Task: estimate the r²SCAN result for Lu-doped polar orthorhombic ZrO<sub>2</sub> (Pca2₁) with Lu on 6.25% of cation sites and charge-compensating vacancies on 1.56% of O sites (clamped to the polar phase's (001) plane at -2% biaxial strain, in its own lowest orientation, one quasi-random Zr30Lu2O63 cell) (remark: not checked against measurements).
Answer: energy relative to the polar Pca21 film -23.8 meV per formula unit

Task: estimate the r2SCAN+rVV10 result for polar o-ZrO<sub>2</sub> with 6.25% of the cations replaced by Sn (clamped to the polar phase's (111) plane at 0% biaxial strain, in its own lowest orientation, one quasi-random Zr30Sn2O64 cell) (remark: not checked against measurements).
Answer: energy relative to the polar Pca21 film 0.0 meV per formula unit

Task: estimate the r2SCAN+rVV10 result for Hf<sub>0.5</sub>Zr<sub>0.5</sub>O<sub>2</sub> in the tetragonal P42/nmc structure with Mg replacing 6.25% of the cations, charge-balanced by vacancies on 3.12% of the O sites (clamped to the polar phase's (001) plane at +2% biaxial strain, in its own lowest orientation, one quasi-random Hf15Zr15Mg2O62 cell) (remark: this method missed its lab check; the tetragonal cell is distorted, and is tetragonal only on average).
Answer: energy relative to the polar Pca21 film 16.5 meV per formula unit

Task: estimate the r2SCAN+rVV10 result for tetragonal (P42/nmc) ZrO2 with N on 3.12% of the anion sites and compensating vacancies on 1.56% of the O sites (clamped to the polar phase's (111) plane at 0% biaxial strain, in its own lowest orientation, Zr32O61N2 cell) (remark: this method missed its lab check).
Answer: energy relative to the polar Pca21 film 10.9 meV per formula unit

Q: What does r²SCAN give for antipolar orthorhombic (Pbca) Hf0.5Zr0.5O2 (clamped to the polar phase's (101) plane at -1% biaxial strain, in its own lowest orientation, one quasi-random Hf16Zr16O64 cell) (remark: not checked against measurements)?
A: The energy relative to the polar Pca21 film is -17.4 meV per formula unit.

Q: What does GGA-PBEsol give for polar orthorhombic (Pca21) Hf0.5Zr0.5O2 with uncompensated vacancies on 1.56% of the O sites (clamped to the polar phase's (111) plane at +2% biaxial strain, in its own lowest orientation, one quasi-random Hf16Zr16O63 cell) (remark: not checked against measurements)?
A: The energy relative to the polar Pca21 film is 0.0 meV per formula unit.

Task: estimate the r2SCAN+rVV10 result for the antipolar Pbca phase of HfO<sub>2</sub> with Nd substituted on 6.25% of the cation sites and 1.56% of the O sites vacant for charge compensation (clamped to the polar phase's (111) plane at -2% biaxial strain, in its own lowest orientation, one quasi-random Hf30Nd2O63 cell) (remark: not checked against measurements).
Answer: energy relative to the polar Pca21 film -10.9 meV per formula unit

Task: estimate the r2SCAN+rVV10 result for La-doped polar orthorhombic HfO<sub>2</sub> (Pca2₁) with La on 12.5% of cation sites and charge-compensating vacancies on 3.12% of O sites (clamped to the polar phase's (001) plane at +2% biaxial strain, in its own lowest orientation, one quasi-random Hf28La4O62 cell) (remark: not checked against measurements; the polar phase is strongly distorted).
Answer: energy relative to the polar Pca21 film -13.9 meV per formula unit

Task: estimate the LDA result for Ga-doped polar orthorhombic ZrO<sub>2</sub> (Pca2₁) with Ga on 6.25% of cation sites and charge-compensating vacancies on 1.56% of O sites (clamped to the polar phase's (111) plane at -1% biaxial strain, in its own lowest orientation, one quasi-random Zr30Ga2O63 cell) (remark: not checked against measurements; the polar phase is strongly distorted; the best-oriented polar phase is strongly distorted).
Answer: energy relative to the polar Pca21 film 0.0 meV per formula unit

Task: estimate the LDA result for tetragonal (P42/nmc) Hf0.5Zr0.5O2 with Mg on 3.12% of the cation sites and compensating vacancies on 1.56% of the O sites (clamped to the polar phase's (001) plane at +1% biaxial strain, in its own lowest orientation, one quasi-random Zr16Hf15MgO63 cell) (remark: the same calculation in r2SCAN+rVV10 missed its lab check; the tetragonal cell is distorted, and is tetragonal only on average).
Answer: energy relative to the polar Pca21 film 40.1 meV per formula unit

Q: What does HSE06 on r2SCAN+rVV10 geometries give for monoclinic Hf<sub>0.5</sub>Zr<sub>0.5</sub>O<sub>2</sub>, space group P21/c, doped with calcium (6.25% of cation sites) and containing 3.12% compensating oxygen vacancies (clamped to the polar phase's (111) plane at +2% biaxial strain, in its own lowest orientation, one quasi-random Hf15Zr15Ca2O62 cell) (remark: not checked against measurements)?
A: The energy relative to the polar Pca21 film is -1.6 meV per formula unit.

Q: What does r²SCAN give for monoclinic ZrO<sub>2</sub>, space group P21/c, doped with lanthanum (6.25% of cation sites) and containing 1.56% compensating oxygen vacancies (clamped to the polar phase's (111) plane at +1% biaxial strain, in its own lowest orientation, one quasi-random Zr30La2O63 cell) (remark: not checked against measurements)?
A: The energy relative to the polar Pca21 film is 27.7 meV per formula unit.

Q: What does r2SCAN+rVV10 give for monoclinic ZrO<sub>2</sub>, space group P21/c, doped with neodymium (6.25% of cation sites) and containing 1.56% compensating oxygen vacancies (clamped to the polar phase's (001) plane at +2% biaxial strain, in its own lowest orientation, one quasi-random Zr30Nd2O63 cell) (remark: not checked against measurements)?
A: The energy relative to the polar Pca21 film is -39.7 meV per formula unit.

Q: What does HSE06 on r2SCAN+rVV10 geometries give for Hf<sub>0.5</sub>Zr<sub>0.5</sub>O<sub>2</sub>, tetragonal, S.G. P42/nmc, N on 3.12% of anion sites, compensating O vacancies on 1.56% of O sites (clamped to the polar phase's (111) plane at -2% biaxial strain, in its own lowest orientation, one quasi-random Hf16Zr16O61N2 cell) (remark: the same calculation in r2SCAN+rVV10 missed its lab check)?
A: The energy relative to the polar Pca21 film is 6.8 meV per formula unit.

Task: estimate the GGA-PBEsol result for the antipolar Pbca phase of Hf<sub>0.5</sub>Zr<sub>0.5</sub>O<sub>2</sub> with La and Ta substituted on 6.25% and 6.25% of the cation sites, respectively (clamped to the polar phase's (001) plane at +2% biaxial strain, in its own lowest orientation, one quasi-random Hf14Zr14La2Ta2O64 cell) (remark: not checked against measurements).
Answer: energy relative to the polar Pca21 film -15.0 meV per formula unit

Q: What does GGA-PBEsol give for non-polar orthorhombic (Pbcn) HfO2 with Y on 6.25% of the cation sites and compensating vacancies on 1.56% of the O sites (clamped to the polar phase's (001) plane at -3% biaxial strain, in its own lowest orientation, one quasi-random Hf30Y2O63 cell) (remark: not checked against measurements)?
A: The energy relative to the polar Pca21 film is 24.8 meV per formula unit.

Q: What does LDA give for tetragonal (P42/nmc) Hf<sub>0.5</sub>Zr<sub>0.5</sub>O<sub>2</sub> co-doped with 6.25 at.% Al and 6.25 at.% Ta (cation basis) (clamped to the polar phase's (001) plane at 0% biaxial strain, in its own lowest orientation, one quasi-random Hf14Zr14Al2Ta2O64 cell) (remark: the same calculation in r2SCAN+rVV10 missed its lab check; the tetragonal cell is distorted, and is tetragonal only on average)?
A: The energy relative to the polar Pca21 film is 20.0 meV per formula unit.

Task: estimate the LDA result for HfO<sub>2</sub> in the tetragonal P42/nmc structure with Al replacing 12.5% of the cations, charge-balanced by vacancies on 3.12% of the O sites (clamped to the polar phase's (111) plane at 0% biaxial strain, in its own lowest orientation, one quasi-random Hf28Al4O62 cell) (remark: the same calculation in r2SCAN+rVV10 missed its lab check; a more distorted form of the stress-free polar phase is lower; the tetragonal cell is distorted, and is tetragonal only on average).
Answer: energy relative to the polar Pca21 film -53.8 meV per formula unit

Q: What does r2SCAN+rVV10 give for O-deficient monoclinic HfO<sub>2</sub> (P21/c) with 3.12% of O sites vacant and uncompensated (clamped to the polar phase's (001) plane at -2% biaxial strain, in its own lowest orientation, Hf32O62 cell) (remark: not checked against measurements)?
A: The energy relative to the polar Pca21 film is -28.8 meV per formula unit.

Q: What does r2SCAN+rVV10 give for tetragonal (P42/nmc) Hf<sub>0.5</sub>Zr<sub>0.5</sub>O<sub>2</sub> doped with 6.25 at.% Sn (cation basis) (clamped to the polar phase's (111) plane at +2% biaxial strain, in its own lowest orientation, one quasi-random Hf15Zr15Sn2O64 cell) (remark: this method missed its lab check; the tetragonal cell is distorted, and is tetragonal only on average)?
A: The energy relative to the polar Pca21 film is 26.0 meV per formula unit.

Q: What does GGA-PBEsol give for antipolar orthorhombic (Pbca) HfO2 with Sn on 6.25% of the cation sites (clamped to the polar phase's (111) plane at 0% biaxial strain, in its own lowest orientation, one quasi-random Hf30Sn2O64 cell) (remark: not checked against measurements)?
A: The energy relative to the polar Pca21 film is -14.6 meV per formula unit.

Task: estimate the r2SCAN+rVV10 result for Sc-doped polar orthorhombic ZrO<sub>2</sub> (Pca2₁) with Sc on 12.5% of cation sites and charge-compensating vacancies on 3.12% of O sites (clamped to the polar phase's (111) plane at 0% biaxial strain, in its own lowest orientation, one quasi-random Zr28Sc4O62 cell) (remark: not checked against measurements; the polar phase is strongly distorted; the best-oriented polar phase is strongly distorted).
Answer: energy relative to the polar Pca21 film 0.0 meV per formula unit

Task: estimate the LDA result for Ti-doped antipolar orthorhombic Pbca ZrO<sub>2</sub> with 12.5% of the cation sites occupied by Ti (clamped to the polar phase's (001) plane at 0% biaxial strain, in its own lowest orientation, one quasi-random Zr28Ti4O64 cell) (remark: not checked against measurements).
Answer: energy relative to the polar Pca21 film -8.7 meV per formula unit

Q: What does r2SCAN+rVV10 give for monoclinic ZrO<sub>2</sub>, space group P21/c, doped with beryllium (3.12% of cation sites) and containing 1.56% compensating oxygen vacancies (clamped to the polar phase's (111) plane at +2% biaxial strain, in its own lowest orientation, one quasi-random Zr31BeO63 cell) (remark: not checked against measurements)?
A: The energy relative to the polar Pca21 film is -20.3 meV per formula unit.